r2SCAN+rVV10 predicts that the (31-40)-oriented 180° domain wall in ZnO with the wurtzite structure (array of kinks spaced 3.5 cells apart on an IDB*, wall moves as the kinks move, +1% equibiaxial strain in the (0001) plane) has a mean bond length of Zn (inside a domain) of 1.974 Å, a mean bond length of Zn (at the wall) of 1.974 Å and a mean bond length of Zn (at the moving wall's transition state) of 1.979 Å. r2SCAN+rVV10 gives the 180° domain wall on (10-10) in wurtzite Zn0.667Mg0.333O (the zigzag inversion boundary IDB*, one random arrangement of 216 sites) a mean bond length of Zn (inside a domain) of 1.971 Å, a mean bond length of Mg (inside a domain) of 1.961 Å, a mean bond length of Zn (at the wall) of 1.970 Å and a mean bond length of Mg (at the wall) of 1.958 Å. r2SCAN+rVV10 predicts that the (10-10)-oriented 180° domain wall in Zn₀.₉₁₇Mg₀.₀₈₃O with the wurtzite structure (zigzag-type IDB*, one random solid-solution snapshot, N = 216 sites) has a mean bond length of Zn (inside a domain) of 1.968 Å, a mean bond length of Mg (inside a domain) of 1.958 Å, a mean bond length of Zn (at the wall) of 1.966 Å and a mean bond length of Mg (at the wall) of 1.958 Å. r2SCAN+rVV10 gives the (11-20)-oriented 180° domain wall in Zn₀.₉₁₇Ca₀.₀₈₃O with the wurtzite structure (a-plane (armchair) inversion domain boundary, one random occupation of 240 lattice sites) a mean bond length of Zn (inside a domain) of 1.972 Å, a mean bond length of Ca (inside a domain) of 2.195 Å, a mean bond length of Zn (at the wall) of 1.971 Å and a mean bond length of Ca (at the wall) of 2.221 Å. r2SCAN+rVV10 gives the (10-10)-oriented 180° domain wall in ZnSe with the wurtzite structure (zigzag IDB* between domains of opposite polarity) a mean bond length of Zn (inside a domain) of 2.444 Å, a mean bond length of Zn (at the wall) of 2.441 Å and a mean bond length of Zn (at the moving wall's transition state) of 2.423 Å. r2SCAN+rVV10 gives the (11-20)-oriented 180° domain wall in Zn₀.₉₁₇Mg₀.₀₈₃O with the wurtzite structure (a-plane (armchair) inversion domain boundary, one random occupation of 240 lattice sites) a mean bond length of Zn (inside a domain) of 1.968 Å, a mean bond length of Mg (inside a domain) of 1.958 Å, a mean bond length of Zn (at the wall) of 1.966 Å and a mean bond length of Mg (at the wall) of 1.956 Å.